First-principles data

We ran LAK on the (001) surface of K2TlBr3 (Immm) (7.0 Å film) (remark: doubtful: it includes the strain energy of another functional's geometry) and found that its surface energy is 0.30 J/m2.

When A15 Mo3Sn (Pm-3n) is calculated with SOGGA11, the density of states within about 0.4 eV of the Fermi level is 0.596 states/eV per atom.